When Si on Hf's site next to Sn on Hf's site in monoclinic HfO2 (space group P21/c) (charge -1, spin 1/2, about C1 symmetry, nucleus: Hf with 7 O at 2.05 to 2.26 Å, 4.02 Å from the atom with the most spin) is calculated with r2SCAN on HSE06 geometries (remark: this charge is never the stable one; the isotropic part lacks core polarization), the isotropic component of the ¹⁷⁷Hf hyperfine tensor is 10.1 MHz and the ¹⁷⁷Hf anisotropic hyperfine parameter b (A∥ = a + 2b) is 1.18 MHz.